[r2SCAN ΔSCF] amorphous InGaZnO4 (cooled at 3 K/ps), O atom (neighbours Ga at 1.82 Å (which has 4 O), Ga at 1.89 Å (4 O), In at 2.24 Å (6 O); 1.53 Å from the defect) at an O vacancy (charge +2; the missing O was bonded to 2 Ga and 1 Zn; nearest metals Ga at 1.9 Å, Ga at 2.0 Å, Zn at 2.7 Å, Zn at 2.8 Å and Zn at 3.2 Å) (remark: not checked against measurements; a learned potential made the glass; without the cell's charged background, about 0.2 eV higher per unit of positive charge): EB(O 1s) − ⟨EB(O 1s, defect-free film)⟩ = 0.62 eV